Computed values

compound; symmetry; method; number of 4p electrons per rubidium atom in filled states; rubidium 4p band centre (filled states only, valence band top at zero) [eV]; number of 5d electrons per gold atom in filled states; gold 5d band centre (filled states only, valence band top at zero) [eV]; number of 5p electrons per iodine atom in filled states; iodine 5p band centre (filled states only, valence band top at zero) [eV]
Rb6Au3ICl2; C2/m; r2SCAN+rVV10; 6.0; -9.87; 10; -1.12; 5.7; -1.12